DFT results

| Crystal | Space group | Case | Functional | Formation energy [eV] |
|---|---|---|---|---|
| olivine-type LiScSiO4 | - | neutral O-site vacancy (VO), O-rich growth conditions | DFT-r2SCAN | 6.04 |
| ThHfNb2C4 | P2/m | neutral C vacancy, C-rich | DFT-r2SCAN | -0.06 |
| Au2InGa2 | No. 194 | neutral Ga-site vacancy (VGa), Ga-rich growth conditions | DFT-r2SCAN | 0.97 |
| Hf11TiO12N8 | No. 25 | neutral N-site vacancy (VN), N-rich growth conditions | DFT-r2SCAN | 2.88 |